arsenic triselenide (space group C2/m), Al_i center by r2SCAN+rVV10 -> closest aluminum–selenium distance, charge state +3 2.54 Å, closest aluminum–selenium distance, charge state +1 2.37 Å
α-GeSe (space group Pnma), interstitial Al by HSE06 hybrid DFT (remark: this charge state isn't settled) -> closest aluminum–selenium distance, charge state +3 2.38 Å, closest aluminum–selenium distance, charge state +1 2.43 Å
GeAsSe (space group Pnna), Al_i center by HSE06 hybrid DFT -> closest aluminum–selenium distance, charge state +3 2.42 Å, closest aluminum–selenium distance, charge state +1 2.47 Å, closest aluminum–selenium distance, charge state -1 2.41 Å